Simulation summary

HSE06 run on Ni7Rh2Cu2 (P-1) finished: theoretical VBM–CBM gap = 0.00 eV
HSE06 run on Cs4TlCa3Br12 (Im-3m) finished: theoretical VBM–CBM gap = 0.63 eV
HSE06 run on Ba2YGeS5 (Cmc21, #36) finished: theoretical VBM–CBM gap = 0.00 eV
r2SCAN run on barium palladium germanide Ba2PdGe2 (C2/m, #12) finished: theoretical VBM–CBM gap = 0.00 eV
r2SCAN run on In(SeO3)F (P-1) finished: theoretical VBM–CBM gap = 3.64 eV
HSE06 run on Na3PaSn2Se6 (C2/m) finished: theoretical VBM–CBM gap = 1.74 eV
r2SCAN run on La2NiPt4Ga3 (P-4m2) finished: theoretical VBM–CBM gap = 0.00 eV
HSE06 run on cobalt nickel phosphide CoNiP6 (C2/m, #12) finished: theoretical VBM–CBM gap = 0.00 eV